crystal  space group  system  theory  remark  result
PtAg3  C2/m, monoclinic  -  PBEsol  -  minimum optical phonon frequency ω_min at the Γ point (imaginary modes negative) 81.06 cm-1
LiSi2Sb3  Imm2  -  PBEsol  without LO-TO splitting  highest Γ-point phonon frequency 384 cm-1
BaSrCdBr6  Imm2, orthorhombic  -  r2SCAN  -  E_f -2.0 eV atom⁻¹
LiAg3Ge2O6  P21, monoclinic  -  r²SCAN+D3(BJ)  -  conduction-band effective mass 0.40 m₀
PbSn2ZnS4  Cm  +1.5% biaxial strain in the (100) plane  HSEsol  -  calculated E_g^dir 1.521 eV; strain energy per atom 1.859 meV atom⁻¹; average in-plane normal stress (+ tensile, − compressive) 0.791 GPa
SrBi2SnO6  R3, rhombohedral  at 4 GPa  LDA  -  calculated E_g^dir 2.966 eV
ScCuOSe  P4/nmm  -  HSE06  -  calculated E_g^dir 2.415 eV
In3Ga5P8  P3m1  -  PBEsol  -  E_f -0.3 eV atom⁻¹
AlPOSe3  P1, triclinic  -  PBEsol  -  shear modulus (VRH average) 15.81 GPa; Young's modulus (Voigt–Reuss–Hill average) 38.43 GPa; Voigt-Reuss-Hill Poisson ratio ν_VRH 0.215; longitudinal wave velocity of the polycrystalline aggregate 3.444 km s⁻¹; isotropic aggregate V_S 2.074 km s⁻¹
Eu3Bi2  P-3m1, trigonal  -  PBEsol  -  second-order elastic constant C13 19.87 GPa; second-order elastic constant C33 50.49 GPa; second-order elastic constant C44 15.49 GPa; maximum local spin moment 6.995 Bohr magnetons; Voigt-Reuss-Hill Poisson ratio ν_VRH 0.308; longitudinal wave velocity of the polycrystalline aggregate 2.553 km s⁻¹
Bi4PdRh  P2/m, monoclinic  -  LDA  -  calculated bandgap energy 0.0 eV
MgHf2Rh  P4mm, tetragonal  at 6 GPa  CHGNet 0.3.0 (machine-learned potential)  -  minimum optical phonon frequency ω_min at the Γ point (imaginary modes negative) 63.75 cm-1